Simulation summary

At the PBEsol on r2SCAN geometries level, shear displacement of 1/2[1-10] across the (111) slip plane in nickel disilicide (NiSi2) in Fm-3m (between atomic planes 1.55 Å apart) (remark: not checked against measurements) shows a γ_us (normal relaxation only) of 1105 mJ/m².